SrIrCo (Imma) | GGA-PBEsol | volume per atom 17.4 Å³/atom
WSeTe (P-6m2) | rev-vdW-DF2 | volume per atom 22.9 Å³/atom
MgGeSi2N4 (I-4) | GGA-PBEsol | volume per atom 11.4 Å³/atom
TaV7 (I4/mmm), at p = 8 GPa | GGA-PBEsol | volume per atom 13.1 Å³/atom